Computed values

pyridine adsorbed on β-Si3N4(0001) with 6.0 NH2 and 6.0 NH per nm², coverage 0.67 per nm², intact | r²SCAN+rVV10 | shortest non-bonded adsorbate N to surface H distance: 2.45 angstrom
In-Ga-Zn oxide (amorphous, 2:1:1 metal atomic ratio), Ga atom (bonded to 6 O at 1.90 to 2.27 Å), defect-free, quenched sample 3 | r²SCAN with semicore states (remark: such values missed their lab check; a learned potential made the glass) | ⁷¹Ga quadrupole coupling C_Q (eQV_zz/h): 10.7 MHz
clean copper (111) surface, reaction Ru(EtCp)2 → Ru(EtCp)* + EtCp* (Ru(EtCp)2 = bis(ethylcyclopentadienyl)ruthenium) at a full inhibitor layer of aniline (bound by aniline → C6H6N* + ½ H2; 5.4 per nm²), less one molecule per cell,, 1.48 nm² cell, gas at 10 Pa | transition-state theory on rev-vdW-DF2//r²SCAN+rVV10 (remark: not checked against measurements; a surface atom is drawn up, over an unknown barrier; from a constrained structure, not a true saddle; the final products' energy is unknown; the top may be a constrained point on the way into the layer; with estimated vibrations) | log₁₀ of the net reaction rate per surface site (s⁻¹) at 150 °C, side reactions ignored: -58.1 | log₁₀ of the net reaction rate per surface site (s⁻¹) at 250 °C, side reactions ignored: -47.1 | log₁₀ of the net reaction rate per surface site (s⁻¹) at 350 °C, side reactions ignored: -39.6
initially bare Si0.5Ge0.5(100), with buckled dimers (p(2×2)), after adsorbing 13.1 F per nm², reaction F(g) → F(surface), 1.23 nm² cell | r²SCAN+rVV10 (remark: this method missed its lab check on metals; a rebuilt layer, which a real surface needn't reach; one random arrangement of the alloy) | avg. reaction energy, zero to current coverage: -5.27 eV
Si(100)-(2×1), with one H on each dimer atom, etch step (*Si)SiF3 + H2O(g) → *SiH + SiF3(OH)(g) (H2O breaking the last Si-Si back bond; once the site has reacted with 2 HF), 1.18 nm² cell | HSE06-D3(BJ)//r²SCAN+rVV10 (remark: not checked against measurements) | ΔE<sub>ads</sub> before reaction (negative if bound): -0.22 eV | net reaction energy including product desorption, relative to the separated reactants: -0.96 eV | E(adsorbed products) − E(separated reactants): -1.36 eV | E<sub>des</sub> of the gaseous product: 0.40 eV
Ru(C<sub>6</sub>H<sub>6</sub>) + CH<sub>3</sub>OH → RuH(C<sub>6</sub>H<sub>6</sub>)(CH<sub>3</sub>O) (gas phase, oxidative addition) | ωB97X-D3(BJ) | O–H bond length (reacting bond, second reactant): 0.96 angstrom | second-reactant Mayer bond order for the O–H bond that undergoes reaction: 0.98 | Hirshfeld charge on O in the second reactant: -0.26 e
InGaZnO<sub>4</sub> in a low-density amorphous state at 4.75 g/cm³, O atom (bonded to 3 Ga; 2.95 Å from the defect) at an O vacancy holding one H (charge -1; as H on metal; the missing O was bonded to 1 Ga and 2 Zn; nearest metals Ga at 1.8 Å, Zn at 2.3 Å, Zn at 2.7 Å, In at 3.1 Å and Ga at 3.8 Å) | HSE06 on r²SCAN geometries (remark: such values missed their lab check; a learned potential made the glass; metals trap two of the electrons, and in HSE06 such forms are almost never as stable as charge +1) | NQCC C_Q for ¹⁷O: 5.53 MHz
gaseous GaCl2(OMe)⁺, doublet, cation of: dichloro(methoxo)gallium | ωB97X-D3(BJ) | zero point energy (ZPE): 1.125 eV | harmonic wavenumber of the lowest-frequency vibration: 16 cm^-1 | highest harmonic frequency: 3173 cm^-1
gaseous SiBr2I2, name: dibromodiiodosilane | ωB97X-D3(BJ) | zero point energy (ZPE): 0.134 eV | harmonic wavenumber of the lowest-frequency vibration: 69 cm^-1 | highest harmonic frequency: 505 cm^-1
bare Co(0001) substrate, ordered monolayer of the alkyne C10H18 (R-C≡CH → RCC* + ½ H2, R = octyl), 5.44 molecules per nm², 2 per cell | rev-vdW-DF2 | number of gauche defects in the tails: 0 per cell | average number of bonds to the surface: 6 per molecule | mean bonding distance between carbon in the molecule and cobalt in the surface: 2.00 angstrom
the aqueous equilibrium [Ni(C3H3O4)(H2O)4]⁺ ⇌ [Ni(C3H2O4)(H2O)4] + H⁺, ligand, in any protonation state: malonate | r²SCAN-D4/SMD//B3LYP-D4 with 12 explicit outer waters (remark: the same calculation in ωB97M-V/SMD missed its lab check; the method's mean absolute error on like measurements is 2.6 log units) | −log K<sub>a</sub> at 25 °C: 2.2
SiH<sub>3</sub>OC(CH<sub>3</sub>)(CHC(CH<sub>3</sub>)(O)) surface species on Ni(111) | optB88-vdW//rev-vdW-DF2 (remark: the same calculation in rev-vdW-DF2 missed its lab check; a lower, chelated state may have been missed; some starts fell apart, so it may be short-lived) | adsorption energy E<sub>ads</sub> (negative = bound): -0.94 eV | ΔE<sub>form</sub> (ref. CH<sub>4</sub>(g), H<sub>2</sub>O(g), SiH<sub>4</sub>(g), H<sub>2</sub>(g)): 4.06 eV
pair of neutral O and V atoms in vacuum, lowest electronic state found, head-on collision, by centre-of-mass energy | scalar-relativistic MP2 (remark: not checked against measurements) | minimum internuclear distance at a collision energy of 1000 eV: 0.3651 angstrom | minimum internuclear distance at a collision energy of 3000 eV: 0.2258 angstrom
amorphous-state AlOF, reaction Al* + 3 F* + 3 H2(g) → Al vacancy + AlH3(g) + 3 HF(g) at a top Al atom (originally bonded to 4 F and 2 O), in a rebuilt form of the surface, 1.39 nm² cell | r²SCAN+rVV10 (remark: this method missed its lab check on which materials etch; one site of one small amorphous model) | overall reaction energy per atom removed: 10.93 eV
zircon-type hafnium(IV) silicate, Al<sub>i</sub> defect, with the pure elements as reservoirs | rev-vdW-DF2 with HSE06 band edges (remark: a lower state may be missing; an unsure finite-size correction; not checked against measurements) | E<sub>form</sub> (E<sub>F</sub> at midgap): 1.62 eV | ground-state defect charge for E<sub>F</sub> − E<sub>V</sub> = E<sub>g</sub>/2: 3 e
gas-phase dissociative ionization e⁻ + HfBr(NMe2)2 → HfBr(NMe2) + NMe2⁺ + 2 e⁻ | B2GP-PLYP-D3(BJ)//ωB97X-D3(BJ) (remark: not checked against measurements; the spin-orbit correction may lower a closed shell slightly too much; a ground state's spin is unsure; the ion is taken intact, though it has a lower isomer) | minimum energy thermochemically required for the reaction at 0 K: 12.77 eV
bcc W(110) with an ordered adlayer of one H atom per primitive surface cell, primitive surface cell | r²SCAN + Boltzmann transport (remark: this method missed its lab check; the layer's order was imposed; the layer has no moiré or disorder to scatter from) | 1 - p (0 for a specular surface): 0.053 | current-direction-averaged slope of film resistivity versus inverse thickness per surface, thick-film limit: 0.77 μΩ cm nm | surface-scattering contribution to the resistivity–thickness product per surface, thick-film limit, current along [001]: 0.50 μΩ cm nm | surface-scattering contribution to the resistivity–thickness product per surface, thick-film limit, current along [1-10]: 1.04 μΩ cm nm
zinc-blende InAs (F-43m), H on As's site, charge +2, H relaxed off the site, like an interstitial beside a vacancy, no free-carrier scattering, 1e20 defects/cm³ | PBEsol (partly with r²SCAN force constants) + T-matrix and Boltzmann transport (remark: the same calculation in r2SCAN missed its lab check on dopants that give free carriers; the defect's scattering is probably a little low; the host's gap nearly or wholly closes in this functional) | phonon heat conductivity at a temperature of 200 K: 9.81 W/m-K | phonon heat conductivity at a temperature of 400 K: 5.92 W/m-K | phonon heat conductivity at a temperature of 600 K: 4.27 W/m-K
O interstitial in amorphous In-Ga-Zn-O (In:Ga:Zn = 1:3:2), at a site where it rests at charge 0 as a peroxide ion, with O bonded to Zn at 1.98 Å, Zn at 2.07 Å, and O bonded to Ga at 1.85 Å, Ga at 2.13 Å, Fermi level at the conduction band minimum, against ½O2 | HISS (remark: a learned potential made the glass; not checked against measurements, and a related check on crystals missed; a single hole may be bound too weakly; one site in one model; includes a lasting rearrangement of the glass) | charged-state formation energy (q = -1): -0.33 eV
the L12 Al3Sc(111) / C54 TiSi2(001) junction, listed from the bottom up, matched at 3:4 surface cells, strained by up to 2.7%, close-packed rows parallel, with a the shortest axis and c the longest | r²SCAN (remark: an idealized interface) | net Bader charge on the lower Al<sub>3</sub>Sc per unit interface area: 4.5 e/nm² | Bader-partitioned net charge per unit area of the upper TiSi<sub>2</sub>: -4.5 e/nm²
clean α-Al<sub>2</sub>O<sub>3</sub>(0001) surface, Si atom (bonded to 2 H and 2 N, and to O of the surface) of intact adsorbed SiH2(NHtBu)2, coverage 0.73 per nm² | r²SCAN on r²SCAN+rVV10 geometries (remark: partly dissociated, with a bond stretched by over 18%; a bond of the surface opens) | ground-state QTAIM charge of Si: 2.88 e | atoms-in-molecules (AIM) charge on Si with the core vacancy present and its charge counted: 2.36 e | adsorbate Bader electron gain in the core-hole state (overstates charge transfer): 0.28
amorphous SiO2 with 4.1 OH per nm², reaction C3H9Si* + NH3 → C3H11NSi + H* at a full inhibitor layer of (dimethylamino)trimethylsilane (bound by SiMe3(NMe2) + H* → SiC3H9* + C2H7N; 2.8 per nm²), 1.45 nm² cell | r²SCAN+rVV10 (remark: one patch of a glass that a learned potential made; the slab has a lower form) | d<sub>TS</sub>(Si–N) of the bond formed in the reaction: 1.93 angstrom | d<sub>TS</sub>(H–O) of the bond formed in the reaction: 2.21 angstrom | d<sub>TS</sub>(N–H) of the bond cleaved in the reaction: 1.02 angstrom | d<sub>TS</sub>(Si–O) of the bond cleaved in the reaction: 2.11 angstrom | lower bound on the imaginary frequency of the transition state: 78 cm^-1 | ZPE contribution to the energy of the transition state measured from the separated reactants: 0.14 eV
gas-phase reaction MoOCl<sub>4</sub> + N<sub>2</sub>H<sub>4</sub> → MoO(NH<sub>2</sub>NH)Cl<sub>3</sub> + HCl | PBE0-D3(BJ)//ωB97X-D3(BJ) (remark: the same calculation in ωB97M-V missed its lab check on transition metals' reaction enthalpies) | Δ<sub>r</sub>H(298 K): -54.4 kJ/mol
gas-phase ion-pair formation e⁻ + Si(OH)(OEt) → Si(OH)⁺ + OEt⁻ + e⁻ | B2GP-PLYP-D3(BJ)//ωB97X-D3(BJ) (remark: not checked against measurements) | minimum energy thermochemically required for the reaction at 0 K: 9.78 eV